HSE06 on r²SCAN geometries run on amorphous multicomponent oxide with In, Ga and Zn cations in a mole ratio of 1:3:6, Ga atom (bonded to 4 O; 3.43 Å from the defect) at interstitial H (charge +1; as a hydroxyl; nearest metals Zn at 2.5 Å, Zn at 2.7 Å, In at 2.7 Å, Zn at 2.7 Å and Ga at 2.8 Å) (remark: such values missed their lab check; a learned potential made the glass; includes a lasting rearrangement of the glass) finished: ⁷¹Ga quadrupole coupling C_Q (eQV_zz/h) = 21.5 MHz
LAK on r²SCAN geometries run on a-InGaZnO4 (cooling rate 270 K/ps), Ga atom (bonded to 4 O at 1.81 to 1.87 Å), pristine structure from quench run 1 (remark: such values missed their lab check; a learned potential made the glass) finished: ⁷¹Ga quadrupole coupling C_Q (eQV_zz/h) = -8.0 MHz
LAK on r²SCAN geometries run on amorphous In-Ga-Zn oxide (In:Ga:Zn = 1:3:2), Ga atom (bonded to 4 O; 3.87 Å from the defect) at an O vacancy (charge +2; the missing O was bonded to 1 In, 1 Ga and 1 Zn; nearest metals In at 2.2 Å, Ga at 2.5 Å, Zn at 2.7 Å, Zn at 3.0 Å and Ga at 3.8 Å) (remark: such values missed their lab check; a learned potential made the glass; includes a lasting rearrangement of the glass) finished: ⁷¹Ga quadrupole coupling C_Q (eQV_zz/h) = -18.2 MHz
HSE06 on r²SCAN geometries run on amorphous Ga2O3, Ga atom (bonded to 4 O; 2.92 Å from the defect) at interstitial H (charge -1; as H on metal; nearest metals Ga at 1.5 Å, Ga at 2.9 Å, Ga at 2.9 Å, Ga at 3.0 Å and Ga at 3.3 Å) (remark: such values missed their lab check; a learned potential made the glass; usually not the lowest form at this charge) finished: ⁷¹Ga quadrupole coupling C_Q (eQV_zz/h) = -22.7 MHz
HSE06 on r²SCAN geometries run on amorphous In-Ga-Zn oxide (In:Ga:Zn = 1:4:1), Ga atom (bonded to 4 O at 1.81 to 1.87 Å), defect-free, quenched sample 1 (remark: such values missed their lab check; a learned potential made the glass) finished: ⁷¹Ga quadrupole coupling C_Q (eQV_zz/h) = 19.1 MHz
HSE06 on r²SCAN geometries run on amorphous multicomponent oxide with In, Ga and Zn cations in a mole ratio of 1:1:2, Ga atom (bonded to 4 O; 2.65 Å from the defect) at an O vacancy (charge 0; the missing O was bonded to 1 In, 1 Ga and 2 Zn; nearest metals In at 1.5 Å, Zn at 2.2 Å, Zn at 2.3 Å, Ga at 2.7 Å and Zn at 3.5 Å) (remark: such values missed their lab check; a learned potential made the glass) finished: ⁷¹Ga quadrupole coupling C_Q (eQV_zz/h) = 26.5 MHz
DFT (r2SCAN) run on amorphous In-Ga-O with In:Ga = 3:1, Ga atom (bonded to 4 O; 3.62 Å from the defect) at interstitial H (charge -1; as a hydroxyl; nearest metals In at 2.4 Å, In at 2.5 Å, In at 2.6 Å, Ga at 2.9 Å and In at 2.9 Å) (remark: such values missed their lab check; a learned potential made the glass; it may ionize in a larger cell; metals trap two of the electrons, and in HSE06 such forms are almost never as stable as charge +1) finished: ⁷¹Ga quadrupole coupling C_Q (eQV_zz/h) = 22.8 MHz, quadrupole asymmetry parameter η = 0.74
DFT (r2SCAN) run on amorphous Ga-Zn-O with Ga:Zn = 2:1, Ga atom (neighbours O at 1.81, 1.86, 1.91 and 1.92 Å; nearest metal Ga at 2.78 Å; 2.18 Å from the defect) at an O vacancy (charge +2; the missing O was bonded to 3 Ga; nearest metals Ga at 2.2 Å, Ga at 2.2 Å, Ga at 2.8 Å, Ga at 3.3 Å and Zn at 3.4 Å) (remark: such values missed their lab check; a learned potential made the glass; includes a lasting rearrangement of the glass) finished: ⁷¹Ga quadrupole coupling C_Q (eQV_zz/h) = 38.3 MHz, quadrupole asymmetry parameter η = 0.47